First-principles data

Ba3ZnGe2O8 (No. 164); DFT-r2SCAN; mean Bader basin volume (Ba): 22.9 Å³; mean Bader basin volume (Zn): 8.9 Å³; mean Bader basin volume (Ge): 7.7 Å³; mean Bader basin volume (O): 14.6 Å³
Ca2PdSn8 (No. 123), Mössbauer signal from 119Sn nuclei; DFT-r2SCAN; mean isomer shift against CaSnO3 or SnO2: 2.55 mm/s
CaScNi2Al4 (No. 38); DFT-r2SCAN; volume: 16.9 Å³ per atom
TlV2S4 (No. 44); r²SCAN shifted to the HSE06 gap; calculated onset above band gap: 0.34 eV; onset of direct absorption at 10 per μm: 1.21 eV; direct absorption at 589 nm: 11 per μm; efficiency of an ideal solar cell 0.5 μm thick by direct absorption: 20.0 %
La2IrAgZn (No. 11); DFT-r2SCAN; absorption of a small sphere in water (400 to 700 nm): 18 μm²/μm³; absorption of a small sphere in water (700 to 1350 nm): 6.0 μm²/μm³
CsMnP4O12 (P21); r²SCAN+U shifted to the HSE06 gap; onset of direct absorption at 1 per μm: 4.11 eV; calculated onset above band gap: 0.54 eV; onset of direct absorption at 10 per μm: 4.43 eV; direct absorption at 589 nm: 0.00 per μm; efficiency of an ideal solar cell 0.5 μm thick by direct absorption: 0.2 %
AuAlTe2 (No. 2); r²SCAN+rVV10; calculated least direct gap: 1.19 eV; calculated band gap with spin-orbit coupling: 1.06 eV
Sr3GeN3 (R-3); DFT-r2SCAN; bulk over shear modulus: 1.65; longitudinal sound speed: 5.16 km/s; transverse sound speed: 2.99 km/s; mean sound speed: 3.32 km/s; Debye temperature: 371 K; minimum lattice thermal conductivity: 0.87 W/(m K)
La2CuAu (No. 11); DFT-r2SCAN; states at the Fermi level per eV per atom of its element (La 5d): 0.88; states at the Fermi level per eV per atom of its element (La 4f): 0.093; states at the Fermi level per eV per atom of its element (Cu 3d): 0.055; states at the Fermi level per eV per atom of its element (Au 5d): 0.048
PrSm3S6 (No. 11); r²SCAN+rVV10; mean electron effective mass: 0.76 electron masses
MoCo2 (No. 63); DFT-r2SCAN; states at the Fermi level per eV per atom of its element (Mo 4d): 0.36; states at the Fermi level per eV per atom of its element (Co 3d): 0.55
PdPt7Bi2As2 (No. 139); DFT-r2SCAN (remark: metallic, and in good metals electrons carry most of the heat); bulk over shear modulus: 3.26; longitudinal sound speed: 3.72 km/s; transverse sound speed: 1.74 km/s; mean sound speed: 1.96 km/s; Debye temperature: 216 K; minimum lattice thermal conductivity: 0.55 W/(m K)
YSc2Al3 (P4/mmm); DFT-r2SCAN; field gradient Vzz (Y): -1.67 ×10²¹ V/m²; field gradient's asymmetry (Y): 0.00; field gradient Vzz (Sc): 0.18 ×10²¹ V/m²; field gradient's asymmetry (Sc): 0.00; quadrupole coupling size (Sc): 0.950 MHz; highest NQR line (Sc): 0.204 MHz
BeCrSnF6 (No. 1); r²SCAN+U+rVV10; electrons per atom (filled shells, F 2p): 5.6; band centre from the valence band top (filled shells, F 2p): -5.94 eV
Zr2O (No. 58); DFT-r2SCAN; mean Bader basin volume (Zr): 18.6 Å³; mean Bader basin volume (O): 10.5 Å³
WNi (No. 11); DFT-r2SCAN; states at the Fermi level: 0.84 per eV per atom
Rb2LaNpTe4 (P2/m); r²SCAN+rVV10; electron mass (at 2° from a): 0.54 m_e; electron mass (along b): 0.64 m_e; electron mass (at 2° from the normal to the ab plane): 0.77 m_e
NaVTeO6 (No. 163); DFT-r2SCAN; quadrupole coupling size (O): 4.94 MHz; highest NQR line (O): 1.45 MHz
CrSn2F11 (No. 45); r²SCAN+U; mean Bader basin volume (Cr): 7.9 Å³; mean Bader basin volume (Sn): 9.0 Å³; mean Bader basin volume (F): 12.6 Å³
BaAg9In2 (No. 166); DFT-r2SCAN; mean Bader charge (Ba): 1.29 e; mean Bader charge (Ag): -0.20 e; mean Bader charge (In): 0.23 e
NiRhPdPt (I-4m2); DFT-r2SCAN; reflectance (450 nm): 67 %; reflectance (550 nm): 73 %; reflectance (633 nm): 74 %; reflectance (650 nm): 74 %
C5H4Cl2Cu3N3 (P21/m); r²SCAN+rVV10; hole mass (at 14° from c): 6.2 m_e; hole mass (along b): 15 m_e; hole mass (at 14° from the normal to the bc plane): 49 m_e
VCuGaAl (Pmmm); DFT-r2SCAN; resistivity times mean free path along worst axis: 19.2 ×10⁻¹⁶ Ω m²
RbGaSiO4 (P31c); DFT-r2SCAN; volume: 15.5 Å³ per atom